DFT results

Task: estimate the PET-OMat-S (machine-learned potential) result for Y2Co2CAl2 in C2/m.
Answer: G$_{VRH}$ 48.66 GPa, Young's modulus (Voigt–Reuss–Hill average) 124.9 GPa, Poisson's ratio ν$_H$ in the Hill approximation 0.283, v$_L$ (polycrystal) 5.605 km s⁻¹, speed of sound (shear waves, polycrystal) 3.083 km s⁻¹ and elastic Debye temperature θ$_D$ 399.8 K

Q: What does r2SCAN+rVV10 give for Ca$_3$ZnO in Pm$\bar{3}$m?
A: The heat of formation is -1.4 eV per atom.

Task: estimate the GAM result for LiSeAsS in Cm.
Answer: cell volume per atom 23 Å^3/atom

Q: What does rev-vdW-DF2 give for Sn$_2$PtTe$_6$ in P$\bar{3}$m1 ((10$\bar{1}$0)-plane biaxial strain: -2.4%)?
A: The cell volume per atom is 28 Å^3/atom.